1. perovskite potassium magnesium fluoride, Hg replacing K (HgK), substitution level 1/7: DFT (LDA) (remark: doubtful: it includes the strain energy of another functional's geometry) substitution energy 5.0 eV
2. rock-salt titanium nitride (Fm-3m), B replacing N (BN), substitution level 1/16: DFT-PBEsol substitution energy 2.8 eV
3. monoclinic AlIn4Sb5 (Cm), Pb replacing In (PbIn) (site 1 of 4), substitution level 1/12: DFT-PBEsol (remark: doubtful) substitution energy 0.7 eV
4. cubic CMg3Te (Pm-3m), Se replacing Te (SeTe), substitution level 1/8: PET-MAD-S 1.6 (machine-learned potential) substitution energy -0.6 eV